First-principles data

At the r²SCAN level, NiZrWN4 (Pnma) shows a crystal density of 7.75 g/cm³ and an E_coh per atom of 6.10 eV/atom.